DFT results

According to r²SCAN+rVV10, monoclinic SnCrTe₃ (space group P2₁/m, no. 11) has a Cr–Te nearest-neighbor distance of 2.74 angstrom and a Sn–Te nearest-neighbor distance of 2.88 angstrom.